Hg2 Sr1 (P6/mmm) was studied in r2SCAN, where its net magnetic moment μ equals 0.00 μB per atom. Within r2SCAN, Li7 Si2 (P-3m1) is found to have a net magnetic moment μ of 0.00 μB per atom. Cd2SiS4 (I-42m) was studied in r2SCAN, where its net magnetic moment μ equals 0.00 μB per atom. LiMnSb (P4/nmm) was studied in r2SCAN+rVV10, where its net magnetic moment μ equals 0.00 μB per atom. In1 La1 Mg1 (P-62m) was studied in r2SCAN, where its net magnetic moment μ equals 0.00 μB per atom. Within r2SCAN, Ac1 Na1 Rh4 (F-43m) is found to have a net magnetic moment μ of 0.00 μB per atom. Within PBEsol, La1 Si1 Tc1 (P4/nmm) is found to have a net magnetic moment μ of 0.00 μB per atom. HgIr2S4 (Fd-3m) was studied in r2SCAN, where its net magnetic moment μ equals 0.00 μB per atom. Within r2SCAN, Ag1 Bi2 Na1 S4 (C2) is found to have a net magnetic moment μ of 0.00 μB per atom. Within r2SCAN+rVV10, Ba1 Si6 (Cmcm) is found to have a net magnetic moment μ of 0.00 μB per atom. Bi3CdO5I (P21) was studied in r2SCAN+D4, where its net magnetic moment μ equals 0.00 μB per atom. I12 P4 Pb1 Zn11 (Pm) was studied in r2SCAN+rVV10, where its net magnetic moment μ equals 0.00 μB per atom. Within HSE06, CsLuZnSe3 (Cmcm) is found to have a net magnetic moment μ of 0.00 μB per atom. Within PBEsol, H3 Na1 Rh1 (Pm-3m) is found to have a net magnetic moment μ of 0.00 μB per atom. La2 O6 U1 (P-3m1) was studied in r2SCAN, where its net magnetic moment μ equals 0.00 μB per atom. Be1 C1 N2 Si2 (Cm) was studied in r2SCAN, where its net magnetic moment μ equals 0.00 μB per atom. Within r2SCAN+rVV10, BaB2O4 (C2) is found to have a net magnetic moment μ of 0.00 μB per atom. F3 In1 Sn1 (C2/m) was studied in r2SCAN, where its net magnetic moment μ equals 0.00 μB per atom. Within r2SCAN+rVV10, Cl8 Mg1 O6 Tb6 (P-3m1) (remark: 4f moments left out) is found to have a net magnetic moment μ of 0.00 μB per atom. Bi1 Cs1 O8 S2 (P321) was studied in r2SCAN+rVV10, where its net magnetic moment μ equals 0.00 μB per atom. VH2BO5 (Cc) was studied in r2SCAN, where its net magnetic moment μ equals 0.00 μB per atom. Within HSE06, K3 Nb1 S4 (I-43m) is found to have a net magnetic moment μ of 0.00 μB per atom. N3 Na3 W1 (Cc) was studied in r2SCAN, where its net magnetic moment μ equals 0.00 μB per atom. Within r2SCAN, CsCuZrSe3 (Cmcm) is found to have a net magnetic moment μ of 0.00 μB per atom.